DFT results

Ga-doped Si (10^19.78 cm⁻³) grown at 1200 °C
functional: HSE (25% exact exchange in Si, 33% in Ge) defect energies with mass action
remark: in holes, at the solubility limit
log₁₀(doping limit/cm⁻³): 20.06

GaSe:Be ([Be] = 10^17.55 cm⁻³, growth temperature 800 °C, anion share 1)
functional: VASP (PBEsol)
remark: in holes, at the solubility limit
log₁₀(doping limit/cm⁻³): 17.55

ZnS–ZnSe alloy (15% ZnSe) doped with Na to 10^16.4 cm⁻³, grown at 1000 °C, anion share 1 and a hydrogen partial pressure of 10^−1 bar, with a post-growth anneal at 500 °C
functional: our DFT code (r2SCAN)
remark: hydrogen from H2 or its compound with the anion, whichever gives it the lower chemical potential; in holes, at the solubility limit
log₁₀(doping limit/cm⁻³): 17.77

BP doped to 10^19 cm⁻³ with beryllium, grown at 1100 °C in 10^−1 bar of hydrogen with the anion chemical potential a fraction 0.5 of the way from the anion-poor to the anion-rich limit, and subsequently annealed at 600 °C
functional: HSE (25% exact exchange, 33% in cubic BN) defect energies in mass action
remark: in holes, at the solubility limit
log₁₀(doping limit/cm⁻³): 18.47